Calculations on In6NP3Sb2 (P3m1) with r²SCAN yield an a of 4.211 Å, a cell parameter along the c axis of 20.96 Å, a D_calc of 5.361 g/cm³ and an average nearest-neighbor distance of 2.519 Å.
With GGA-PBE, we obtain for Ba2BiTaO6 (P4/mmm) a heat of formation of -2.4 eV per atom.